{"formula": "LiHg3", "sg": "P63/mmc", "case": "r2SCAN structure", "xc": "r²SCAN + Boltzmann transport with a constant mean free path", "remark": "this method missed its lab check", "normal Hall coefficient at 295 K (low field along a, negative for n-type conduction) [×10⁻¹⁰ m³/C]": -1.27, "normal Hall coefficient at 295 K in a weak magnetic field parallel to c (negative for n-type conduction) [×10⁻¹⁰ m³/C]": -1.40, "ordinary Hall coefficient R_0 in the weak-field limit at 295 K, averaged over directions (negative for electron-like carriers) [×10⁻¹⁰ m³/C]": -1.31}
{"formula": "D019 ZrNi3", "sg": "P63/mmc", "case": "r2SCAN structure", "xc": "HSE06 + Boltzmann transport with a constant mean free path", "remark": "the same calculation in r2SCAN missed its lab check; a component's sign depends on the scattering that is assumed; so anisotropic that a polycrystal's value can lie far from the mean", "normal Hall coefficient at 295 K (low field along a, negative for n-type conduction) [×10⁻¹⁰ m³/C]": -4.00, "normal Hall coefficient at 295 K in a weak magnetic field parallel to c (negative for n-type conduction) [×10⁻¹⁰ m³/C]": 11.8, "ordinary Hall coefficient R_0 in the weak-field limit at 295 K, averaged over directions (negative for electron-like carriers) [×10⁻¹⁰ m³/C]": 1.26}
{"formula": "Sc6Pb5", "sg": "Ibam", "case": "r2SCAN structure, axes c < a < b", "xc": "LAK + Boltzmann transport with a constant relaxation time", "remark": "the same calculation in r2SCAN missed its lab check on Hall coefficients for a constant mean free path; a component's sign depends on the scattering that is assumed", "normal Hall coefficient at 295 K (low field along a, negative for n-type conduction) [×10⁻¹⁰ m³/C]": 15.4, "ordinary Hall coefficient R_0 at 295 K in a weak field parallel to b (negative for electron-like carriers) [×10⁻¹⁰ m³/C]": 8.54, "normal Hall coefficient at 295 K in a weak magnetic field parallel to c (negative for n-type conduction) [×10⁻¹⁰ m³/C]": 2.51, "ordinary Hall coefficient R_0 in the weak-field limit at 295 K, averaged over directions (negative for electron-like carriers) [×10⁻¹⁰ m³/C]": 8.81}
{"formula": "CaPdIn4", "sg": "Cmcm", "case": "r2SCAN structure, axes a < c < b", "xc": "r²SCAN with spin–orbit coupling + Boltzmann transport with a constant relaxation time", "remark": "the same calculation in r2SCAN missed its lab check on Hall coefficients for a constant mean free path", "normal Hall coefficient at 295 K (low field along a, negative for n-type conduction) [×10⁻¹⁰ m³/C]": 0.018, "ordinary Hall coefficient R_0 at 295 K in a weak field parallel to b (negative for electron-like carriers) [×10⁻¹⁰ m³/C]": -0.003, "normal Hall coefficient at 295 K in a weak magnetic field parallel to c (negative for n-type conduction) [×10⁻¹⁰ m³/C]": 2.05, "ordinary Hall coefficient R_0 in the weak-field limit at 295 K, averaged over directions (negative for electron-like carriers) [×10⁻¹⁰ m³/C]": 0.690}
{"formula": "In3S4", "sg": "Fd-3m", "case": "geometry optimized at the r²SCAN level", "xc": "PBEsol + Boltzmann transport with a constant relaxation time", "remark": "the same calculation in r2SCAN missed its lab check on Hall coefficients for a constant mean free path", "weak-field ordinary Hall coefficient at 295 K [×10⁻¹⁰ m³/C]": -7.92}
{"formula": "BaMgGe", "sg": "P4/nmm", "case": "r2SCAN structure", "xc": "LAK + Boltzmann transport with a constant relaxation time", "remark": "the same calculation in r2SCAN missed its lab check on Hall coefficients for a constant mean free path; its Fermi surface is small, so slight doping could change this greatly; the mean Hall coefficient's sign depends on the scattering that is assumed; so anisotropic that a polycrystal's value can lie far from the mean", "normal Hall coefficient at 295 K (low field along a, negative for n-type conduction) [×10⁻¹⁰ m³/C]": -21.9, "normal Hall coefficient at 295 K in a weak magnetic field parallel to c (negative for n-type conduction) [×10⁻¹⁰ m³/C]": -36.5, "ordinary Hall coefficient R_0 in the weak-field limit at 295 K, averaged over directions (negative for electron-like carriers) [×10⁻¹⁰ m³/C]": -26.8}
{"formula": "maldonite (Au2Bi)", "case": "geometry optimized at the r²SCAN level", "xc": "r²SCAN + Boltzmann transport with a constant mean free path", "remark": "this method missed its lab check; the bands' parts of the mean Hall coefficient nearly cancel, so unequal scattering could change even its sign", "weak-field ordinary Hall coefficient at 295 K [×10⁻¹⁰ m³/C]": 0.249}
{"formula": "LiPd2Sn", "sg": "Fm-3m", "xc": "RPBE + Boltzmann transport with electron-phonon scattering", "remark": "the same calculation in r2SCAN missed its lab check on Hall coefficients for a constant mean free path; the lattice has imaginary phonons at 295 K in one or more functionals", "weak-field ordinary Hall coefficient at 295 K [×10⁻¹⁰ m³/C]": 0.383, "295 K carrier Hall mobility (phonon scattering only) [cm2/V·s]": 3.8}
{"formula": "rock-salt YTe", "sg": "Fm-3m", "case": "geometry optimized at the r²SCAN level", "xc": "LAK + Boltzmann transport with a constant relaxation time", "remark": "the same calculation in r2SCAN missed its lab check on Hall coefficients for a constant mean free path; without dispersion, so weakly bound layers or chains may lie too far apart; the lattice has imaginary phonons at 295 K in one or more functionals", "weak-field ordinary Hall coefficient at 295 K [×10⁻¹⁰ m³/C]": -2.86}
{"formula": "Zr2Ag", "sg": "I4/mmm", "case": "geometry optimized at the r²SCAN level", "xc": "r²SCAN + Boltzmann transport with a constant mean free path", "remark": "this method missed its lab check; the mean Hall coefficient's sign depends on the scattering that is assumed; the bands' parts of the mean Hall coefficient nearly cancel, so unequal scattering could change even its sign", "normal Hall coefficient at 295 K (low field along a, negative for n-type conduction) [×10⁻¹⁰ m³/C]": 0.338, "normal Hall coefficient at 295 K in a weak magnetic field parallel to c (negative for n-type conduction) [×10⁻¹⁰ m³/C]": -2.27, "ordinary Hall coefficient R_0 in the weak-field limit at 295 K, averaged over directions (negative for electron-like carriers) [×10⁻¹⁰ m³/C]": -0.529}
{"formula": "B2 YCd", "sg": "Pm-3m", "case": "r2SCAN structure", "xc": "r²SCAN + Boltzmann transport with a constant relaxation time", "remark": "this method missed its lab check on Hall coefficients for a constant mean free path", "weak-field ordinary Hall coefficient at 295 K [×10⁻¹⁰ m³/C]": 1.73}
{"formula": "BaNi2P4", "sg": "I4/mmm", "case": "geometry optimized at the r²SCAN level", "xc": "PBEsol + Boltzmann transport with a constant relaxation time", "remark": "the same calculation in r2SCAN missed its lab check on Hall coefficients for a constant mean free path", "normal Hall coefficient at 295 K (low field along a, negative for n-type conduction) [×10⁻¹⁰ m³/C]": 2.84, "normal Hall coefficient at 295 K in a weak magnetic field parallel to c (negative for n-type conduction) [×10⁻¹⁰ m³/C]": 3.25, "ordinary Hall coefficient R_0 in the weak-field limit at 295 K, averaged over directions (negative for electron-like carriers) [×10⁻¹⁰ m³/C]": 2.97}
{"formula": "TlMo6Se8", "sg": "R-3", "case": "geometry optimized at the r²SCAN level", "xc": "LAK + Boltzmann transport with a constant mean free path", "remark": "the same calculation in r2SCAN missed its lab check; a component's sign depends on the scattering that is assumed", "normal Hall coefficient at 295 K (low field along a, negative for n-type conduction) [×10⁻¹⁰ m³/C]": 9.81, "normal Hall coefficient at 295 K in a weak magnetic field parallel to c (negative for n-type conduction) [×10⁻¹⁰ m³/C]": -0.565, "ordinary Hall coefficient R_0 in the weak-field limit at 295 K, averaged over directions (negative for electron-like carriers) [×10⁻¹⁰ m³/C]": 6.35}
{"formula": "Nb5N6", "sg": "P63/mcm", "case": "geometry optimized at the r²SCAN level", "xc": "r²SCAN + Boltzmann transport with a constant relaxation time", "remark": "this method missed its lab check on Hall coefficients for a constant mean free path; a component's sign depends on the scattering that is assumed", "normal Hall coefficient at 295 K (low field along a, negative for n-type conduction) [×10⁻¹⁰ m³/C]": -7.32, "normal Hall coefficient at 295 K in a weak magnetic field parallel to c (negative for n-type conduction) [×10⁻¹⁰ m³/C]": -1.82, "ordinary Hall coefficient R_0 in the weak-field limit at 295 K, averaged over directions (negative for electron-like carriers) [×10⁻¹⁰ m³/C]": -5.49}
{"formula": "Ca3Au", "sg": "Pnma", "case": "structure optimized with r2SCAN, axes chosen so that b > a > c", "xc": "LAK + Boltzmann transport with a constant relaxation time", "remark": "the same calculation in r2SCAN missed its lab check on Hall coefficients for a constant mean free path; a component's sign depends on the scattering that is assumed", "normal Hall coefficient at 295 K (low field along a, negative for n-type conduction) [×10⁻¹⁰ m³/C]": 3.35, "ordinary Hall coefficient R_0 at 295 K in a weak field parallel to b (negative for electron-like carriers) [×10⁻¹⁰ m³/C]": 5.56, "normal Hall coefficient at 295 K in a weak magnetic field parallel to c (negative for n-type conduction) [×10⁻¹⁰ m³/C]": 3.52, "ordinary Hall coefficient R_0 in the weak-field limit at 295 K, averaged over directions (negative for electron-like carriers) [×10⁻¹⁰ m³/C]": 4.14}
{"formula": "full-Heusler LiIrGa2", "case": "geometry optimized at the r²SCAN level", "xc": "PBEsol + Boltzmann transport with a constant relaxation time", "remark": "the same calculation in r2SCAN missed its lab check on Hall coefficients for a constant mean free path", "weak-field ordinary Hall coefficient at 295 K [×10⁻¹⁰ m³/C]": 0.949}
{"formula": "LaRuSi3", "sg": "I4mm", "case": "geometry optimized at the r²SCAN level", "xc": "LAK + Boltzmann transport with a constant relaxation time", "remark": "the same calculation in r2SCAN missed its lab check on Hall coefficients for a constant mean free path", "normal Hall coefficient at 295 K (low field along a, negative for n-type conduction) [×10⁻¹⁰ m³/C]": 1.10, "normal Hall coefficient at 295 K in a weak magnetic field parallel to c (negative for n-type conduction) [×10⁻¹⁰ m³/C]": 1.72, "ordinary Hall coefficient R_0 in the weak-field limit at 295 K, averaged over directions (negative for electron-like carriers) [×10⁻¹⁰ m³/C]": 1.31}
{"formula": "Heusler YAu2In", "sg": "Fm-3m", "case": "r2SCAN structure", "xc": "HSE06 + Boltzmann transport with a constant relaxation time", "remark": "the same calculation in r2SCAN missed its lab check on Hall coefficients for a constant mean free path; the mean Hall coefficient's sign depends on the scattering that is assumed", "weak-field ordinary Hall coefficient at 295 K [×10⁻¹⁰ m³/C]": -0.019}
{"formula": "SrIrIn4", "sg": "Pmma", "case": "relaxed using the r2SCAN functional, b the shortest axis and a the longest", "xc": "r²SCAN + Boltzmann transport with a constant relaxation time", "remark": "this method missed its lab check on Hall coefficients for a constant mean free path", "normal Hall coefficient at 295 K (low field along a, negative for n-type conduction) [×10⁻¹⁰ m³/C]": 9.97, "ordinary Hall coefficient R_0 at 295 K in a weak field parallel to b (negative for electron-like carriers) [×10⁻¹⁰ m³/C]": 11.1, "normal Hall coefficient at 295 K in a weak magnetic field parallel to c (negative for n-type conduction) [×10⁻¹⁰ m³/C]": 6.54, "ordinary Hall coefficient R_0 in the weak-field limit at 295 K, averaged over directions (negative for electron-like carriers) [×10⁻¹⁰ m³/C]": 9.20}
{"formula": "Re3B", "sg": "Cmcm", "case": "r2SCAN structure, axes a < c < b", "xc": "r²SCAN with spin–orbit coupling + Boltzmann transport with a constant relaxation time", "remark": "the same calculation in r2SCAN missed its lab check on Hall coefficients for a constant mean free path; so anisotropic that a polycrystal's value can lie far from the mean", "normal Hall coefficient at 295 K (low field along a, negative for n-type conduction) [×10⁻¹⁰ m³/C]": -0.771, "ordinary Hall coefficient R_0 at 295 K in a weak field parallel to b (negative for electron-like carriers) [×10⁻¹⁰ m³/C]": -0.400, "normal Hall coefficient at 295 K in a weak magnetic field parallel to c (negative for n-type conduction) [×10⁻¹⁰ m³/C]": -0.611, "ordinary Hall coefficient R_0 in the weak-field limit at 295 K, averaged over directions (negative for electron-like carriers) [×10⁻¹⁰ m³/C]": -0.594}
{"formula": "Ag3Sb", "sg": "Pmmn", "case": "geometry optimized at the r²SCAN level, axis convention a < c < b", "xc": "LAK + Boltzmann transport with a constant relaxation time", "remark": "the same calculation in r2SCAN missed its lab check on Hall coefficients for a constant mean free path; a component's sign depends on the scattering that is assumed", "normal Hall coefficient at 295 K (low field along a, negative for n-type conduction) [×10⁻¹⁰ m³/C]": -42.2, "ordinary Hall coefficient R_0 at 295 K in a weak field parallel to b (negative for electron-like carriers) [×10⁻¹⁰ m³/C]": 11.5, "normal Hall coefficient at 295 K in a weak magnetic field parallel to c (negative for n-type conduction) [×10⁻¹⁰ m³/C]": -3.51, "ordinary Hall coefficient R_0 in the weak-field limit at 295 K, averaged over directions (negative for electron-like carriers) [×10⁻¹⁰ m³/C]": -11.4}
{"formula": "NbNiAs2", "sg": "Pnma", "case": "structure optimized with r2SCAN, axes chosen so that c > a > b", "xc": "r²SCAN + Boltzmann transport with a constant mean free path", "remark": "this method missed its lab check; the bands' parts of the mean Hall coefficient nearly cancel, so unequal scattering could change even its sign", "normal Hall coefficient at 295 K (low field along a, negative for n-type conduction) [×10⁻¹⁰ m³/C]": 6.85, "ordinary Hall coefficient R_0 at 295 K in a weak field parallel to b (negative for electron-like carriers) [×10⁻¹⁰ m³/C]": 2.49, "normal Hall coefficient at 295 K in a weak magnetic field parallel to c (negative for n-type conduction) [×10⁻¹⁰ m³/C]": -1.51, "ordinary Hall coefficient R_0 in the weak-field limit at 295 K, averaged over directions (negative for electron-like carriers) [×10⁻¹⁰ m³/C]": 2.61}
{"formula": "PdBi", "sg": "P63/mmc", "case": "geometry optimized at the r²SCAN level", "xc": "HSE06 + Boltzmann transport with a constant mean free path", "remark": "the same calculation in r2SCAN missed its lab check", "normal Hall coefficient at 295 K (low field along a, negative for n-type conduction) [×10⁻¹⁰ m³/C]": -1.17, "normal Hall coefficient at 295 K in a weak magnetic field parallel to c (negative for n-type conduction) [×10⁻¹⁰ m³/C]": -1.75, "ordinary Hall coefficient R_0 in the weak-field limit at 295 K, averaged over directions (negative for electron-like carriers) [×10⁻¹⁰ m³/C]": -1.36}
{"formula": "Lu5Si3C", "sg": "P63/mcm", "case": "geometry optimized at the r²SCAN level", "xc": "r²SCAN with spin–orbit coupling + Boltzmann transport with a constant relaxation time", "remark": "the same calculation in r2SCAN missed its lab check on Hall coefficients for a constant mean free path; a component's sign depends on the scattering that is assumed; so anisotropic that a polycrystal's value can lie far from the mean", "normal Hall coefficient at 295 K (low field along a, negative for n-type conduction) [×10⁻¹⁰ m³/C]": 10.7, "normal Hall coefficient at 295 K in a weak magnetic field parallel to c (negative for n-type conduction) [×10⁻¹⁰ m³/C]": -2.36, "ordinary Hall coefficient R_0 in the weak-field limit at 295 K, averaged over directions (negative for electron-like carriers) [×10⁻¹⁰ m³/C]": 6.37}
{"formula": "Y3GaC", "sg": "Pm-3m", "case": "r2SCAN structure", "xc": "LAK + Boltzmann transport with a constant mean free path", "remark": "the same calculation in r2SCAN missed its lab check; its Fermi surface is small, so slight doping could change this greatly", "weak-field ordinary Hall coefficient at 295 K [×10⁻¹⁰ m³/C]": -166}
{"formula": "Zr3O", "sg": "P6322", "case": "r2SCAN structure", "xc": "r²SCAN + Boltzmann transport with a constant mean free path", "remark": "this method missed its lab check; a component's sign depends on the scattering that is assumed; so anisotropic that a polycrystal's value can lie far from the mean", "normal Hall coefficient at 295 K (low field along a, negative for n-type conduction) [×10⁻¹⁰ m³/C]": -2.04, "normal Hall coefficient at 295 K in a weak magnetic field parallel to c (negative for n-type conduction) [×10⁻¹⁰ m³/C]": 11.1, "ordinary Hall coefficient R_0 in the weak-field limit at 295 K, averaged over directions (negative for electron-like carriers) [×10⁻¹⁰ m³/C]": 2.33}
{"formula": "SrCu2Si2", "sg": "I4/mmm", "case": "geometry optimized at the r²SCAN level", "xc": "PBEsol + Boltzmann transport with a constant relaxation time", "remark": "the same calculation in r2SCAN missed its lab check on Hall coefficients for a constant mean free path", "normal Hall coefficient at 295 K (low field along a, negative for n-type conduction) [×10⁻¹⁰ m³/C]": 0.830, "normal Hall coefficient at 295 K in a weak magnetic field parallel to c (negative for n-type conduction) [×10⁻¹⁰ m³/C]": -0.054, "ordinary Hall coefficient R_0 in the weak-field limit at 295 K, averaged over directions (negative for electron-like carriers) [×10⁻¹⁰ m³/C]": 0.535}
{"formula": "ordered Zr0.5Ti0.5Te2", "sg": "P2/m", "case": "relaxed using the r2SCAN functional, b the shortest axis and a the longest", "xc": "HSE06 + Boltzmann transport with a constant mean free path", "remark": "the same calculation in r2SCAN missed its lab check; without dispersion, so weakly bound layers or chains may lie too far apart; so anisotropic that a polycrystal's value can lie far from the mean", "ordinary Hall coefficient R_0 in the weak-field limit at 295 K, averaged over directions (negative for electron-like carriers) [×10⁻¹⁰ m³/C]": -61.4}
{"formula": "LaNiSn2", "sg": "Cmcm", "case": "geometry optimized at the r²SCAN level, axis convention a < c < b", "xc": "PBEsol + Boltzmann transport with a constant relaxation time", "remark": "the same calculation in r2SCAN missed its lab check on Hall coefficients for a constant mean free path", "normal Hall coefficient at 295 K (low field along a, negative for n-type conduction) [×10⁻¹⁰ m³/C]": 8.20, "ordinary Hall coefficient R_0 at 295 K in a weak field parallel to b (negative for electron-like carriers) [×10⁻¹⁰ m³/C]": 0.441, "normal Hall coefficient at 295 K in a weak magnetic field parallel to c (negative for n-type conduction) [×10⁻¹⁰ m³/C]": 2.25, "ordinary Hall coefficient R_0 in the weak-field limit at 295 K, averaged over directions (negative for electron-like carriers) [×10⁻¹⁰ m³/C]": 3.63}
{"formula": "SrPtIn2", "sg": "Cmcm", "case": "r2SCAN structure, axes a < c < b", "xc": "HSE06 + Boltzmann transport with a constant relaxation time", "remark": "the same calculation in r2SCAN missed its lab check on Hall coefficients for a constant mean free path", "normal Hall coefficient at 295 K (low field along a, negative for n-type conduction) [×10⁻¹⁰ m³/C]": -4.29, "ordinary Hall coefficient R_0 at 295 K in a weak field parallel to b (negative for electron-like carriers) [×10⁻¹⁰ m³/C]": 2.12, "normal Hall coefficient at 295 K in a weak magnetic field parallel to c (negative for n-type conduction) [×10⁻¹⁰ m³/C]": 0.216, "ordinary Hall coefficient R_0 in the weak-field limit at 295 K, averaged over directions (negative for electron-like carriers) [×10⁻¹⁰ m³/C]": -0.651}
{"formula": "YCu2Sn2", "sg": "P4/nmm", "case": "geometry optimized at the r²SCAN level", "xc": "r²SCAN with spin–orbit coupling + Boltzmann transport with a constant mean free path", "remark": "the same calculation in r2SCAN missed its lab check", "normal Hall coefficient at 295 K (low field along a, negative for n-type conduction) [×10⁻¹⁰ m³/C]": 2.31, "normal Hall coefficient at 295 K in a weak magnetic field parallel to c (negative for n-type conduction) [×10⁻¹⁰ m³/C]": 2.49, "ordinary Hall coefficient R_0 in the weak-field limit at 295 K, averaged over directions (negative for electron-like carriers) [×10⁻¹⁰ m³/C]": 2.37}
{"formula": "6R-CaSi2", "case": "geometry optimized at the r²SCAN level", "xc": "r²SCAN + Boltzmann transport with a constant mean free path", "remark": "this method missed its lab check; the bands' parts of the mean Hall coefficient nearly cancel, so unequal scattering could change even its sign; so anisotropic that a polycrystal's value can lie far from the mean", "normal Hall coefficient at 295 K (low field along a, negative for n-type conduction) [×10⁻¹⁰ m³/C]": 10.3, "normal Hall coefficient at 295 K in a weak magnetic field parallel to c (negative for n-type conduction) [×10⁻¹⁰ m³/C]": -18.9, "ordinary Hall coefficient R_0 in the weak-field limit at 295 K, averaged over directions (negative for electron-like carriers) [×10⁻¹⁰ m³/C]": 0.577}